DFT results

compound & space group & theory & volume [A^3/atom] \\
\hline
ScRhH₆ & R3̄m, #166 & r2SCAN meta-GGA & 7 \\
FeRh4ZnPb2 & P4/mmm & rVV10 & 17 \\